| Compound | System | Method | Remark | Result |
|---|---|---|---|---|
| SiBCN glass (H atomic fraction 8%, model stoichiometry Si₂₈B₂₄N₅₄C₈H₁₀) | reaction Si-C + CH3OH → Si-OCH3 + H-C of one molecule with one Si-C bond, in the reacted structure, from one site chosen for its low-lying saddle point, scissile bond 1.93 Å, target Si with a first shell of 3 N and 1 C, leaving C with 2 B and 2 Si at 95°, 112° and 129° to the scissile bond | r²SCAN+rVV10 | the glass is a bond-switching model; other bonds change too | distance from the attacked Si to the leaving C 3.14 Å; distance from the attacked Si to the molecule's O 1.64 Å; distance from the molecule's O to the transferred H 1.68 Å; distance from the leaving C to the transferred H 1.09 Å |
| amorphous SiC:H dielectric whose H atomic fraction is 42% (represented by Si₄₀C₄₄H₆₀) | reaction Si-CH3 + H2S → Si-SH + CH4 of one molecule with one Si-CH3 bond, at one 1.89 Å bond picked for a low product, with the attacked Si bonded to 4 C, and the leaving C to 3 H and 1 Si at angles of 104°, 109° and 122° to the bond, with the molecule beside it, before it reacts | r²SCAN+rVV10 | the glass is a bond-switching model | distance from the attacked Si to the leaving C 1.90 Å; distance from the attacked Si to the molecule's S 5.43 Å; distance from the molecule's S to the transferred H 1.34 Å; distance from the leaving C to the transferred H 3.20 Å |